{"compound": "CaZnIn5", "space_group": "P4/mmm", "method": "MS1", "remark": "doubtful: it includes the strain energy of another functional's geometry", "formation enthalpy [eV atom⁻¹]": -0.21}
{"compound": "K2MnI5Br", "space_group": "I4mm", "method": "PET-OMat-S (machine-learned potential)", "formation enthalpy [eV atom⁻¹]": -0.99}
{"compound": "Hf2N2O", "space_group": "I4/mmm", "method": "OFR2", "formation enthalpy [eV atom⁻¹]": -2.40}
{"compound": "Ba3CoO6", "space_group": "C2/m", "method": "DFT (PBEsol)", "formation enthalpy [eV atom⁻¹]": -1.92}
{"compound": "Au2In5Sn3", "space_group": "P1", "method": "DFT (r2SCAN)", "formation enthalpy [eV atom⁻¹]": -0.10}
{"compound": "HfTaNbC3", "space_group": "P4mm", "method": "DFT (PBEsol)", "formation enthalpy [eV atom⁻¹]": -0.78}
{"compound": "Ti2Pd2Cu2InAl", "space_group": "P-4m2", "method": "DFT (PBEsol)", "formation enthalpy [eV atom⁻¹]": -0.48}
{"compound": "NbSi", "space_group": "Pm-3m", "method": "DFT (LDA)", "remark": "doubtful: it includes the strain energy of another functional's geometry", "formation enthalpy [eV atom⁻¹]": -0.24}
{"compound": "TiZn5", "space_group": "Cmmm", "method": "hybrid DFT (HSE06)", "formation enthalpy [eV atom⁻¹]": -0.10}
{"compound": "Y2SbO2", "space_group": "I4/mmm", "method": "OFR2", "formation enthalpy [eV atom⁻¹]": -2.85}
{"compound": "Zr2Pt2Se7Te", "space_group": "P3m1", "method": "DFT (r2SCAN)", "remark": "doubtful: it includes the strain energy of another functional's geometry", "formation enthalpy [eV atom⁻¹]": -1.00}
{"compound": "Hf2PtSeS3Te2", "space_group": "Cm", "method": "r2SCAN+D3(BJ)", "formation enthalpy [eV atom⁻¹]": -1.07}
{"compound": "BaBi2Te4", "space_group": "R-3m", "method": "rVV10", "formation enthalpy [eV atom⁻¹]": -0.63}
{"compound": "HfSn4Se9Te", "space_group": "P3m1", "method": "BEEF-vdW", "formation enthalpy [eV atom⁻¹]": -0.48}
{"compound": "RbLiMgSe2", "space_group": "I-4m2", "method": "hybrid DFT (HSE06)", "formation enthalpy [eV atom⁻¹]": -1.43}
{"compound": "CdGa2S4", "space_group": "P-42m", "method": "DFT (LDA)", "formation enthalpy [eV atom⁻¹]": -0.75}
{"compound": "LuNbO4", "space_group": "Cmc21", "method": "rMS-RPBEl", "formation enthalpy [eV atom⁻¹]": -2.88}
{"compound": "Ca2MgNBi", "space_group": "P4/mmm", "method": "PET-OMat-S (machine-learned potential)", "formation enthalpy [eV atom⁻¹]": -0.85}
{"compound": "Cd5SnS4Se2", "space_group": "P-3m1", "method": "hybrid DFT (HSE06)", "formation enthalpy [eV atom⁻¹]": -0.58}
{"compound": "MgScIrCu", "space_group": "F-43m", "method": "DFT (PBEsol)", "formation enthalpy [eV atom⁻¹]": -0.47}
{"compound": "CrMn2Ga", "space_group": "Fm-3m", "method": "PET-OMat-S (machine-learned potential)", "formation enthalpy [eV atom⁻¹]": -0.08}
{"compound": "Ni2Ge2STe3", "space_group": "R3m", "method": "r2SCAN+rVV10", "formation enthalpy [eV atom⁻¹]": -0.11}
{"compound": "GaAl3AsBi3", "space_group": "P3m1", "method": "SCAN+rVV10", "formation enthalpy [eV atom⁻¹]": -0.01}
{"compound": "CdTiBr6", "space_group": "R-3", "method": "hybrid DFT (HSE06)", "formation enthalpy [eV atom⁻¹]": -1.16}